Computed values

Ag at the Rh(111)/3C-SiC(111) coincidence interface with Si-terminated SiC, most stable site, one solute atom per 0.75 nm², matched at 4:3 surface cells, rotated by 30°, SiC strained by 0.7% and 0.7% by DFT-r2SCAN (remark: an idealized interface, with no sites tried inside the SiC) => nearest Rh neighbor distance of the Ag solute 2.69 Å, nearest C neighbor distance of the Ag solute 2.71 Å, nearest Si neighbor distance of the Ag solute 2.82 Å, Bader charge of the silver solute 0.06 e, Hirshfeld spin moment of the Ag solute 0.00 μ_B, Voronoi atomic volume of segregated Ag 14.6 Å3